At the DD-PBE0 on HSE06 geometries level, the Ta_Si defect in 4H-silicon carbide in P6_3mc (4H polytype, charge -1, spin 1, on the quasi-cubic site of Si, about C3v symmetry, nucleus: Si with 4 C at 1.86 to 1.91 Å, 3.31 Å from the atom with the most spin, mean of 3 alike) (remark: the isotropic part lacks core polarization) shows an isotropic hyperfine constant a(²⁹Si) of -23.3 MHz and an anisotropic ²⁹Si hyperfine constant b (A∥ = a + 2b) of -0.69 MHz.
According to r²SCAN on HSE06 geometries, the (Cr_i–Ga_Si) defect complex in diamond cubic silicon (charge +1, spin 2, about Cs symmetry, nucleus: Si with 3 Si at 2.34 to 2.39 Å, 1 Ga at 2.45 Å and 1 Cr at 2.76 Å, 2.76 Å from the atom with the most spin) (remark: the isotropic part lacks core polarization) has an isotropic hyperfine constant a(²⁹Si) of -2.97 MHz and an anisotropic ²⁹Si hyperfine constant b (A∥ = a + 2b) of -2.45 MHz.